Calculated properties

crystal  symmetry  observed  method  result
Zr2BSb  P6_3/mmc, hexagonal  -  r2SCAN meta-GGA  ρ 6.82 g/cm3; energy above the lowest-energy combination of other phases 169 meV per atom; cohesive energy 5.79 eV atom⁻¹; DOS at the Fermi level 0.50 per eV per atom
orthorhombic CrYO3  -  density = 5780 kg/m³  r2SCAN meta-GGA  ρ 5.74 g/cm3; energy above the lowest-energy combination of other phases -57 meV per atom; cohesive energy 6.43 eV atom⁻¹
CdSe  P3221  CdSe (P63mc): cohesive energy = 2.46 eV per atom (Born-Haber cycle); CdSe (wurtzite, P63mc): density = 5.63 g/cm³  r2SCAN meta-GGA  ρ 6.28 g/cm3; energy above the lowest-energy combination of other phases 90 meV per atom; cohesive energy 2.47 eV atom⁻¹
GaZr2N  P6_3/mmc, hexagonal  -  r2SCAN meta-GGA  ρ 6.87 g/cm3; energy above the lowest-energy combination of other phases 67 meV per atom; DOS at the Fermi level 0.31 per eV per atom
Cu3PTe4  Pmn2_1, orthorhombic  -  r2SCAN+rVV10  ρ 6.05 g/cm3; energy above the lowest-energy combination of other phases 61 meV per atom; cohesive energy 3.26 eV atom⁻¹
ZnHgS2  R3m, rhombohedral  -  r2SCAN+rVV10  ρ 6.15 g/cm3; energy above the lowest-energy combination of other phases 57 meV per atom; cohesive energy 2.70 eV atom⁻¹
Zr5O2  C2/c, monoclinic  -  r2SCAN meta-GGA  ρ 6.77 g/cm3; energy above the lowest-energy combination of other phases 6 meV per atom; cohesive energy 6.59 eV atom⁻¹; DOS at the Fermi level 0.34 per eV per atom
Nb2Pd3Se8  Pbam  -  r2SCAN meta-GGA  ρ 6.19 g/cm3; energy above the lowest-energy combination of other phases -44 meV per atom; cohesive energy 4.22 eV atom⁻¹
Zn3Ni2Sc3  P-62m, hexagonal  -  r2SCAN meta-GGA  ρ 5.65 g/cm3; energy above the lowest-energy combination of other phases 45 meV per atom; cohesive energy 3.64 eV atom⁻¹; DOS at the Fermi level 0.64 per eV per atom
GaCo4Mn2Ge  R-3m, rhombohedral  -  r2SCAN meta-GGA  ρ 8.85 g/cm3; energy above the lowest-energy combination of other phases -6 meV per atom; cohesive energy 4.25 eV atom⁻¹; DOS at the Fermi level 0.44 per eV per atom
Be2AuRu  Fm-3m, cubic  -  r2SCAN+rVV10  ρ 11.71 g/cm3; energy above the lowest-energy combination of other phases 52 meV per atom; cohesive energy 4.83 eV atom⁻¹; DOS at the Fermi level 0.25 per eV per atom
β-TiBa2O4  -  density = 5.3 g/cm³ (pycnometric)  r2SCAN meta-GGA  ρ 5.16 g/cm3; energy above the lowest-energy combination of other phases -19 meV per atom; cohesive energy 6.16 eV atom⁻¹
K2PdSe2  Immm  -  r2SCAN+rVV10  ρ 4.30 g/cm3; energy above the lowest-energy combination of other phases -62 meV per atom; cohesive energy 3.39 eV atom⁻¹
LiBiSnTe3  Imm2  -  r2SCAN+rVV10  ρ 6.57 g/cm3; energy above the lowest-energy combination of other phases 22 meV per atom; cohesive energy 3.01 eV atom⁻¹; DOS at the Fermi level 0.03 per eV per atom
Sn4As3  R-3m, rhombohedral  -  r2SCAN+rVV10  ρ 6.64 g/cm3; energy above the lowest-energy combination of other phases -9 meV per atom; cohesive energy 3.36 eV atom⁻¹; DOS at the Fermi level 0.26 per eV per atom
AgBC4N4  P-43m  density = 1.964 g/cm³ (cubic, X-ray density)  r2SCAN meta-GGA  ρ 1.95 g/cm3; energy above the lowest-energy combination of other phases 585 meV per atom; cohesive energy 5.56 eV atom⁻¹
MgTh  P4/nmm, tetragonal  -  r2SCAN meta-GGA  ρ 7.55 g/cm3; energy above the lowest-energy combination of other phases 36 meV per atom; cohesive energy 3.79 eV atom⁻¹; DOS at the Fermi level 0.72 per eV per atom
ScB3O6  Ibam, orthorhombic  -  r2SCAN meta-GGA  ρ 3.23 g/cm3; energy above the lowest-energy combination of other phases 67 meV per atom; cohesive energy 6.82 eV atom⁻¹
Mo2Si  I4/mcm, tetragonal  -  r2SCAN meta-GGA  ρ 8.44 g/cm3; energy above the lowest-energy combination of other phases 61 meV per atom; cohesive energy 5.62 eV atom⁻¹; DOS at the Fermi level 0.72 per eV per atom
AlRe4Ti5  R-3m, rhombohedral  -  r2SCAN meta-GGA  ρ 11.11 g/cm3; energy above the lowest-energy combination of other phases 17 meV per atom; cohesive energy 6.21 eV atom⁻¹; DOS at the Fermi level 0.72 per eV per atom
Cu6GdO8Cl  Fm-3m, cubic  -  r2SCAN meta-GGA  ρ 5.96 g/cm3; energy above the lowest-energy combination of other phases -10 meV per atom; cohesive energy 4.46 eV atom⁻¹; DOS at the Fermi level 0.11 per eV per atom
ZnSiAsP  I2_12_12_1, orthorhombic  -  r2SCAN+rVV10  ρ 4.14 g/cm3; energy above the lowest-energy combination of other phases 8 meV per atom; cohesive energy 3.60 eV atom⁻¹
Er2LaSi4  Immm, orthorhombic  -  r2SCAN meta-GGA  ρ 6.59 g/cm3; energy above the lowest-energy combination of other phases -9 meV per atom; DOS at the Fermi level 0.35 per eV per atom
Nb3HfC4  C2/m, monoclinic  -  r2SCAN meta-GGA  ρ 9.10 g/cm3; energy above the lowest-energy combination of other phases 4 meV per atom; cohesive energy 7.77 eV atom⁻¹; DOS at the Fermi level 0.34 per eV per atom
alpha-VTeO4  -  -  r2SCAN+U+rVV10  ρ 5.19 g/cm3; energy above the lowest-energy combination of other phases 15 meV per atom
Pr4Pt3Te  P63/mmc  -  r2SCAN+rVV10  ρ 9.45 g/cm3; energy above the lowest-energy combination of other phases 78 meV per atom; DOS at the Fermi level 0.26 per eV per atom
Sc5Ga2Bi2  Cmce  -  DFT (PBEsol)  ρ 6.48 g/cm3; energy above the lowest-energy combination of other phases -40 meV per atom; DOS at the Fermi level 0.75 per eV per atom
AuPbO2  P-1, triclinic  -  vdW-DF3-opt2  ρ 10.51 g/cm3; energy above the lowest-energy combination of other phases 51 meV per atom
NdS2  P2_1/c, monoclinic  NdS2 (phase not stated): density = 5.36 g/cm³ (x-ray)  r2SCAN+rVV10  ρ 5.27 g/cm3; energy above the lowest-energy combination of other phases -5 meV per atom
spinel CdAl2O4  Fd-3m  -  r2SCAN meta-GGA  ρ 5.22 g/cm3; energy above the lowest-energy combination of other phases 28 meV per atom; cohesive energy 5.49 eV atom⁻¹
Cu17Ca2  R-3m, rhombohedral  -  r2SCAN meta-GGA  ρ 7.50 g/cm3; energy above the lowest-energy combination of other phases 12 meV per atom; cohesive energy 3.76 eV atom⁻¹; DOS at the Fermi level 0.31 per eV per atom
PbGd  P4/mmm, tetragonal  -  r2SCAN meta-GGA  ρ 10.65 g/cm3; energy above the lowest-energy combination of other phases 16 meV per atom; cohesive energy 4.06 eV atom⁻¹